First-principles data

Os2TiHf in Fm-3m by Meep, on r2SCAN -> wire grid polarizer contrast ratio at 365 nm 39.6 dB, wire-grid polarizer transmittance at 365 nm 66 %
HfRe2B in Cmcm by Meep, on r2SCAN -> wire grid polarizer contrast ratio at 365 nm 44.5 dB, wire-grid polarizer transmittance at 365 nm 62 %
Hf4ScN4 in I4/m by Meep, on r2SCAN -> wire grid polarizer contrast ratio at 365 nm 14.7 dB, wire-grid polarizer transmittance at 365 nm 59 %
Ir3ScB in Pm-3m by Meep, on r2SCAN+rVV10 -> wire grid polarizer contrast ratio at 365 nm 45.7 dB, wire-grid polarizer transmittance at 365 nm 61 %
YIr3B in Pm-3m by Meep, on r2SCAN+rVV10 -> wire grid polarizer contrast ratio at 365 nm 33.1 dB, wire-grid polarizer transmittance at 365 nm 65 %
Al4RhSrSi2 in P4/mmm by Meep, on r2SCAN -> wire grid polarizer contrast ratio at 365 nm 26.8 dB, wire-grid polarizer transmittance at 365 nm 66 %
RhMn2O6 in P42/mnm, gap: own, wavelength: 365, period: 100, width: 30, height: 150 by Meep, on r2SCAN+U -> wire grid polarizer contrast ratio at 365 nm 19.0 dB, wire-grid polarizer transmittance at 365 nm 70 %
Sn3InAs in Pmn21, gap: HSE06, wavelength: 365, period: 100, width: 30, height: 150 by Meep, on r2SCAN -> wire grid polarizer contrast ratio at 365 nm 47.5 dB, wire-grid polarizer transmittance at 365 nm 61 %
ditungsten boride in P42/mnm by Meep, on r2SCAN -> wire grid polarizer contrast ratio at 365 nm 31.6 dB, wire-grid polarizer transmittance at 365 nm 65 %
Ga2In4Sr3As6 in P2/m by Meep, on r2SCAN with the gap of HSE06 -> wire grid polarizer contrast ratio at 365 nm 45.9 dB, wire-grid polarizer transmittance at 365 nm 59 %
Ni9O10 in P-1 by Meep, on r2SCAN+U with the gap of HSE06 -> wire grid polarizer contrast ratio at 365 nm 6.1 dB, wire-grid polarizer transmittance at 365 nm 82 %
Rh2MoO6 in P42/mnm by Meep, on r2SCAN+U -> wire grid polarizer contrast ratio at 365 nm 17.1 dB, wire-grid polarizer transmittance at 365 nm 68 %
AuOs2Zr3Sb3 in Imm2, gap: HSE06, wavelength: 365, period: 100, width: 30, height: 150 by Meep, on PBEsol with the gap of HSE06 -> wire grid polarizer contrast ratio at 365 nm 51.8 dB, wire-grid polarizer transmittance at 365 nm 56 %
W3TaC4 in P-6m2 by Meep, on r2SCAN -> wire grid polarizer contrast ratio at 365 nm 48.7 dB, wire-grid polarizer transmittance at 365 nm 57 %
VNb2O4 in Pnnm by Meep, on r2SCAN+U with the gap of HSE06 -> wire grid polarizer contrast ratio at 365 nm 20.1 dB, wire-grid polarizer transmittance at 365 nm 70 %
PtSeS in R3m by Meep, on r2SCAN with the gap of HSE06 -> wire grid polarizer contrast ratio at 365 nm 39.3 dB, wire-grid polarizer transmittance at 365 nm 63 %